Calculated properties

Task: estimate the DFT-r2SCAN result for Ca2Pd4Sn3 (space group Cmce).
Answer: modulus of rigidity (G) 28 GPa and Young's modulus of elasticity 77 GPa

Q: What does DFT-r2SCAN give for the (211) surface of Mg2SnGeP4 (space group I-4)?
A: The surface energy per unit area is 0.90 J m⁻².

Task: estimate the DFT-r2SCAN result for KBaSnNbO6 (space group F-43m).
Answer: E_form -2.63 eV atom⁻¹

Task: estimate the r²SCANh, of the electrons alone, at long wavelengths result for NaO4Re (space group P-1).
Answer: refractive index anisotropy (Δn) 0.019 and optical index n 1.518

Q: What does DD-r²SCANH with spin-orbit coupling give for CuBe2GaTe4 (space group I-4)?
A: The offset of the lowest direct gap above the band gap computed with DD-r²SCANH is 0.24 eV.

Q: What does Eliashberg theory (on r²SCAN's linear response, with PBEsol's spin-orbit correction) give for Mg4RhPt6Si6 (space group Im-3m) (spin-orbit: if heavy)?
A: The isotropic Migdal–Eliashberg critical temperature is 0.0 K, the r2SCAN superconducting critical temperature from the anisotropic Eliashberg equations with any spin–orbit coupling (SOC) correction applied is 0.0 K, the EPC constant λ is 0.23, the logarithmic average phonon frequency ω_log in r2SCAN, including any spin-orbit correction is 22.8 meV, the Sommerfeld coefficient γ (r2SCAN, SOC-corrected where applicable) is 9.14 mJ/(mol K²) and the λep⟨(ħω)²⟩ in r²SCAN, including any correction for spin–orbit coupling is 199 meV².

Task: estimate the r²SCAN, Reuss's bound at 300 K result for N8Th6Y3 (space group P-31m).
Answer: r2SCAN Reuss-averaged bulk modulus at 300 K 141.1 GPa

Task: estimate the DFT-r2SCAN result for Al2Ca2FInO12Si3 (space group P2_1/m).
Answer: E_form -3.13 eV atom⁻¹